{"formula": "orthorhombic Al2Ti", "sg": "Cmmm, #65", "case": "(C_i + V_Ti) complex, with lattice parameters ordered a < b", "xc": "DFT (r2SCAN)", "remark": "not checked against measurements", "formation energy above that of the most favorable C site, at the Al-rich extreme where the formation energy of a native defect falls to zero [eV]": 0.51, "formation energy above that of the most favorable C site, at the Ti-rich extreme where the formation energy of a native defect falls to zero [eV]": 2.05, "defect formation energy relative to the lowest-energy C site, with chemical potentials halfway between their extremes [eV]": 1.28}
{"formula": "orthorhombic TiSi", "sg": "Pnma, #62", "case": "(C_i + V_Ti) complex", "xc": "DFT (r2SCAN)", "remark": "not checked against measurements; only metastable, as the same atoms are lower as a pair", "formation energy above that of the most favorable C site, at the Ti-rich extreme where the formation energy of a native defect falls to zero [eV]": 5.38, "formation energy above that of the most favorable C site, at the Si-rich extreme where the formation energy of a native defect falls to zero [eV]": 0.27, "defect formation energy relative to the lowest-energy C site, with chemical potentials halfway between their extremes [eV]": 1.89}
{"formula": "cubic Au", "sg": "Fm-3m, #225", "case": "(C_i + V_Au) complex", "xc": "RPBE", "remark": "not checked against measurements", "site energy of C relative to its most favourable site, E_f − E_f,min [eV]": 0.17}